Calculated properties

1. monoclinic hafnia (P21/c, no. 14), O vacancy complexed with Hf-site Sr: r²SCAN metastable ε(0/+) − Ev -0.09 eV